Calculated properties

* Sn3V2O8, free-standing 2D crystal, biaxially strained in plane by +3.6%: revPBE harmonic mean of the directional hole effective masses 1.670 mₑ, strain energy 4.177 meV per atom, mean normal membrane stress (tension positive) 0.696 N/m
* Al2PAs (R3m): PBE+SOC harmonic mean of the directional hole effective masses 0.297 mₑ
* BiSbSe2I2 (Pmn21): PBE+D3 harmonic mean of the directional hole effective masses 0.682 mₑ
* SnGe7S2Se6 (Pm), (001) biaxial strain, ε = +1.6%: rev-vdW-DF2 harmonic mean of the directional hole effective masses 0.605 mₑ, strain energy 3.048 meV per atom, average in-plane stress (tensile positive) 1.352 GPa
* Ge7Si5 (R3): r²SCAN harmonic mean of the directional hole effective masses 0.165 mₑ
* MgNiO2 (P3m1): PBE harmonic mean of the directional hole effective masses 1.568 mₑ, max. atomic spin moment ms 1.581 μB
* KNaMg2As2 (P4mm), +3% biaxial strain in the (100) plane, other dimensions held: PBEsol (remark: doubtful) harmonic mean of the directional hole effective masses 0.260 mₑ
* CdCl2 (R-3m), (0001) biaxial strain, ε = +1%: PBE+D3(BJ) (remark: doubtful) harmonic mean of the directional hole effective masses 1.370 mₑ
* HfZrO4 (Pc), +2% biaxial strain in the (010) plane: PBE harmonic mean of the directional hole effective masses 1.788 mₑ
* ZrSn3S8 (R-3m), (0001) biaxial strain, ε = -0.75%: PBEsol harmonic mean of the directional hole effective masses 0.922 mₑ
* SiC (Imm2): PBE harmonic mean of the directional hole effective masses 0.413 mₑ; vs measured: SiC (alpha, wurtzite, P63mc): hole mass 1 m_e (300 K)
* Ta2O5 (Pmmn): PBE harmonic mean of the directional hole effective masses 2.294 mₑ